the (11$\bar{2}$0) rhombohedral BaPdNiZn surface [R3m] (6.5 Å thick film) was studied in DFT-PBEsol, where its density of states within about 0.2 eV of the Fermi level equals 0.649 states/eV per atom. The (11-20) surface of Pt2Cu3Al2 [R3m] (4.1 Å film) was studied in BEEF-vdW, where its density of states within about 0.2 eV of the Fermi level equals 0.673 states/eV per atom. the (001) cubic uranium dodecaboride surface [Fm$\bar{3}$m] (7.4 Å thick film) was studied in MS-PBEl, where its density of states within about 0.2 eV of the Fermi level equals 0.570 states/eV per atom. Within optPBE-vdW, the (11$\bar{2}$0) trigonal Pd$_{2}$Ni$_{2}$AgIn$_{5}$ surface [P3m1] (6.6 Å thick film) (remark: doubtful) is found to have a density of states within about 0.2 eV of the Fermi level of 0.606 states/eV per atom. rhombohedral AgCuZn$_{2}$ [R$\bar{3}$m] was studied in vdW-DF-C09, where its density of states within about 0.2 eV of the Fermi level equals 0.264 states/eV per atom and its mean Fermi velocity equals 11.33 10⁵ m/s. hexagonal Pd$_{3}$Au$_{3}$Ga$_{2}$ [P$\bar{6}$2m] was studied in DFT-HSE06, where its density of states within about 0.2 eV of the Fermi level equals 0.382 states/eV per atom. A (101) thin film of Fe$_{2}$Co$_{2}$Pd (film thickness ~11 Å, plane indexed on the ordered lattice, Ir replacing the outermost Co atoms) was studied in DFT-PBEsol, where its density of states within about 0.2 eV of the Fermi level equals 0.842 states/eV per atom, its spin polarisation near the Fermi level equals -36.33 % and its largest spin moment on one atom equals 3.018 μB. Within BEEF-vdW, the (001) orthorhombic Zr$_{2}$BN surface [Cmcm] (9.5 Å thick film) is found to have a density of states within about 0.2 eV of the Fermi level of 0.439 states/eV per atom. tetragonal Ti$_{2}$VGe$_{2}$ [P4/mbm] was studied in vdW-DF2, where its density of states within about 0.2 eV of the Fermi level equals 0.612 states/eV per atom. Within DFT-HSE06, monoclinic Hf$_{2}$Zr$_{2}$N$_{3}$ [C2/m] is found to have a density of states within about 0.2 eV of the Fermi level of 0.314 states/eV per atom. 2H-tantalum disulfide [P6$_{3}$/mmc] was studied in DFT-r2SCAN (remark: doubtful: the average over energy may be far from the value at the Fermi level itself, and can even change the other way), where its density of states within about 0.2 eV of the Fermi level equals 0.757 states/eV per atom. Within DFT-r2SCAN, monoclinic Mg$_{2}$Au$_{3}$Ag$_{4}$ [C2/m] is found to have a density of states within about 0.2 eV of the Fermi level of 0.231 states/eV per atom. Within r2SCAN+SOC, the (110) surface of NbRh8 [I4/mmm] (11.4 Å film) is found to have a density of states within about 0.2 eV of the Fermi level of 1.274 states/eV per atom. Within DFT-r2SCAN, Ta6CrRu [I4/mmm] is found to have a density of states within about 0.2 eV of the Fermi level of 0.609 states/eV per atom. the (100) tetragonal SrPtAgGa$_{2}$ surface [P4/nmm] (4.4 Å thick film) was studied in DFT-HSE06, where its density of states within about 0.2 eV of the Fermi level equals 0.445 states/eV per atom. Within DFT-PBEsol, the (101) tetragonal PtAl$_{4}$Ge surface [P4/mmm] (3.4 Å thick film) is found to have a density of states within about 0.2 eV of the Fermi level of 0.294 states/eV per atom. monoclinic Pd$_{4}$AuSn [C2/m] was studied in DFT-r2SCAN, where its density of states within about 0.2 eV of the Fermi level equals 0.378 states/eV per atom. Within DFT-HSE06, the (100) surface of Nb6Mo [C2/m] (10.2 Å film) is found to have a density of states within about 0.2 eV of the Fermi level of 0.999 states/eV per atom. Within DFT-r2SCAN, a (010) thin film of Zr$_{3}$Pt$_{3}$ZnAl$_{2}$ (thickness ≈ 12 Å, indexed as {10-10} in the underlying hexagonal cell, Ni substituted for the outermost Pt) is found to have a density of states within about 0.2 eV of the Fermi level of 0.665 states/eV per atom. Within HSE12, the (100) tetragonal YPd$_{7}$Si$_{2}$ surface [I4/mmm] (6.0 Å thick film) is found to have a density of states within about 0.2 eV of the Fermi level of 0.255 states/eV per atom. The (10-10) surface of Ti6SnSb2 [P-62m] (12.4 Å film) was studied in DFT-PBEsol, where its density of states within about 0.2 eV of the Fermi level equals 1.255 states/eV per atom. The (100) surface of ZrTiGeSi3 [C2] (6.5 Å film) was studied in WC, where its density of states within about 0.2 eV of the Fermi level equals 0.606 states/eV per atom. Within DFT-HSE06, the (11$\bar{2}$0) trigonal TiVMo$_{2}$N$_{4}$ surface [P3m1] (4.2 Å thick film) is found to have a density of states within about 0.2 eV of the Fermi level of 0.234 states/eV per atom. Within r2SCAN+SOC, the (010) orthorhombic W$_{7}$Ag surface [Cmmm] (8.9 Å thick film) is found to have a density of states within about 0.2 eV of the Fermi level of 0.690 states/eV per atom.